DFT results

- Ni3Sn4 (C2/m), Ni3Sn4-type structure, axes b < c < a, β = 105°, in shear on (001) along [010], other stresses relaxed: DFT (r2SCAN) E_strain at shear strain γ = 1.4% 0.7 meV per atom, E_strain at shear strain γ = 3.5% 4.5 meV per atom, E_strain at shear strain γ = 7% 17.8 meV per atom, E_strain at shear strain γ = 10.5% 39.3 meV per atom, E_strain at shear strain γ = 14% 68.0 meV per atom, E_strain at shear strain γ = 16.3% 90.4 meV per atom
- palladium (No. 225), shear plane (111), shear direction [-1-12], remaining stresses zero: DFT (r2SCAN) (remark: a lower, probably false magnetic state was set aside) E_strain at shear strain γ = 1.4% 0.3 meV per atom, E_strain at shear strain γ = 3.5% 1.8 meV per atom, E_strain at shear strain γ = 7% 7.4 meV per atom
- nickel disilicide (No. 225), CaF2-type, under pure shear stress on (001) along [100]: DFT (r2SCAN) E_strain at shear strain γ = 19.2% 103.5 meV per atom, E_strain at shear strain γ = 20.1% 111.2 meV per atom, E_strain at shear strain γ = 21% 118.8 meV per atom, E_strain at shear strain γ = 24.5% 150.5 meV per atom, E_strain at shear strain γ = 28% 183.0 meV per atom, E_strain at shear strain γ = 31.5% 215.0 meV per atom
- sodium chloride (No. 225), under uniaxial tension along [100], all other stress components relaxed: DFT (r2SCAN) (remark: past the first instability in r2SCAN) deformation energy ΔE at 14.4% strain in tension 43.9 meV per atom, deformation energy ΔE at 15% strain in tension 46.6 meV per atom, deformation energy ΔE at 15.6% strain in tension 49.3 meV per atom, deformation energy ΔE at 16.2% strain in tension 52.0 meV per atom, deformation energy ΔE at 17.5% strain in tension 57.4 meV per atom, deformation energy ΔE at 20% strain in tension 68.0 meV per atom
- tantalum nitride (No. 189), ε polymorph, pulled along [0001] with the five other stress components held at zero: DFT (r2SCAN) deformation energy ΔE at 1% strain in tension 2.1 meV per atom, deformation energy ΔE at 2.5% strain in tension 13.0 meV per atom, deformation energy ΔE at 5% strain in tension 49.5 meV per atom, deformation energy ΔE at 7.5% strain in tension 104.8 meV per atom, deformation energy ΔE at 10% strain in tension 175.3 meV per atom, deformation energy ΔE at 12.5% strain in tension 257.7 meV per atom
- W (Im-3m), ordered alloy with Ca on 1 of 16 W sites, neutral W15Ca cell of symmetry Pm-3m, in tension along [100], other stresses relaxed: DFT (r2SCAN) deformation energy ΔE at 1% strain in tension 1.8 meV per atom, deformation energy ΔE at 2.5% strain in tension 11.0 meV per atom, deformation energy ΔE at 5% strain in tension 41.4 meV per atom, deformation energy ΔE at 7.5% strain in tension 87.0 meV per atom, deformation energy ΔE at 10% strain in tension 142.9 meV per atom, deformation energy ΔE at 12.5% strain in tension 204.7 meV per atom
- cobalt aluminide (No. 221), one-dimensional strain normal to (100), laterally clamped: DFT (r2SCAN) (remark: run without spin, though a magnetic state lies lower at the highest stress; past the first instability in r2SCAN) deformation energy ΔE at 30% strain in tension 514.2 meV per atom, deformation energy ΔE at 33% strain in tension 590.3 meV per atom, deformation energy ΔE at 36% strain in tension 668.7 meV per atom, deformation energy ΔE at 39% strain in tension 748.8 meV per atom, deformation energy ΔE at 42% strain in tension 830.6 meV per atom, deformation energy ΔE at 45% strain in tension 914.1 meV per atom
- cobalt (No. 194), hydrostatic tensile loading: DFT (PBEsol) (remark: past the first instability in PBEsol) elastic strain energy per atom at an average linear strain of 8% 342.1 meV per atom, elastic strain energy per atom at an average linear strain of 10% 498.7 meV per atom, elastic strain energy per atom at an average linear strain of 12% 671.2 meV per atom, elastic strain energy per atom at an average linear strain of 14% 855.4 meV per atom, elastic strain energy per atom at an average linear strain of 16% 1047.8 meV per atom, elastic strain energy per atom at an average linear strain of 18% 1245.4 meV per atom
- ruthenium (No. 225), one-dimensional strain normal to (110), laterally clamped: DFT (r2SCAN) (remark: run without spin, though a magnetic state lies lower at the highest stress) deformation energy ΔE at 1.2% strain in tension 3.5 meV per atom, deformation energy ΔE at 3% strain in tension 21.6 meV per atom
- titanium diboride (No. 191), AlB2-type phase, under pure shear stress on (10-10) along [-12-10]: DFT (r2SCAN) E_strain at shear strain γ = 1.4% 1.6 meV per atom, E_strain at shear strain γ = 3.5% 9.9 meV per atom, E_strain at shear strain γ = 7% 39.6 meV per atom, E_strain at shear strain γ = 10.5% 88.3 meV per atom, E_strain at shear strain γ = 14% 155.1 meV per atom, E_strain at shear strain γ = 17.5% 238.3 meV per atom
- silica (No. 92), α-cristobalite, uniaxial tension along [110], other stresses relaxed: DFT (r2SCAN) (remark: the structure may change to another form before the highest stress; past the peak, where the crystal may have given way; past the first instability in r2SCAN) deformation energy ΔE at 55% strain in tension 1347.5 meV per atom
- CuBe (No. 221), shear plane (112), shear direction [-1-11], remaining stresses zero: DFT (r2SCAN) (remark: the structure may change to another form before the highest stress) E_strain at shear strain γ = 31.5% 60.3 meV per atom, E_strain at shear strain γ = 35% 68.8 meV per atom
- scandium trialuminide (No. 221), L1_2 structure, uniaxial tension along [211], all other stress components relaxed: DFT (r2SCAN) (remark: past the first instability in r2SCAN) deformation energy ΔE at 17.5% strain in tension 176.4 meV per atom, deformation energy ΔE at 20% strain in tension 214.3 meV per atom, deformation energy ΔE at 22.5% strain in tension 253.2 meV per atom, deformation energy ΔE at 25% strain in tension 292.0 meV per atom, deformation energy ΔE at 27.5% strain in tension 329.6 meV per atom
- trinickel aluminide (No. 221), AuCu₃-type structure, shear strain on (111) in [11-2], with all other stresses allowed to relax: DFT (PBEsol) E_strain at shear strain γ = 1.4% 0.4 meV per atom, E_strain at shear strain γ = 3.5% 2.6 meV per atom, E_strain at shear strain γ = 7% 9.3 meV per atom, E_strain at shear strain γ = 10.5% 18.4 meV per atom
- ZrN (Fm-3m), in shear on (110) along [1-10], other stresses relaxed: DFT (r2SCAN) E_strain at shear strain γ = 1.4% 1.6 meV per atom, E_strain at shear strain γ = 3.5% 9.7 meV per atom, E_strain at shear strain γ = 7% 38.6 meV per atom, E_strain at shear strain γ = 10.5% 85.0 meV per atom
- Ni3Si (Pm-3m), L12 structure, in tension along [110], other stresses relaxed: DFT (r2SCAN) deformation energy ΔE at 1% strain in tension 1.1 meV per atom, deformation energy ΔE at 2.5% strain in tension 6.0 meV per atom